Simulation summary

With SevenNet-l3i5 (machine-learned potential), we obtain for Ni2Sc7Te2 (Imm2, orthorhombic) (+3% [100] uniaxial strain) a strain energy of 2.602 meV/atom and a uniaxial stress (tension positive) of 1.297 GPa.